{"compound": "Tl2NiMnO6", "space_group": "P21/c", "system": "start: HSE06", "method": "spin-polarised G0W0 from HSE06", "onset of empty d states above E_C in HSE06-based G0W0 [eV]": 1.23}